Calculations on BGaSb₂ (No. 156) with DFT-LDA yield a volume of 22.4 Å³ per atom.
Calculations on GeO₆Si₂ (No. 21) (-2% biaxial strain in the (010) plane) with DFT (PBEsol) yield a volume of 14.3 Å³ per atom.
With PBE+D3(BJ), we obtain for InGaPAs (R3m) a volume of 24.7 Å³ per atom.
With PET-OMat-S (machine-learned potential), we obtain for the Ru-Rh-Ni-Al compound Ru₂RhNiAl₄ (No. 166) (-1% uniaxial strain along [0001]) a volume of 13.1 Å³ per atom.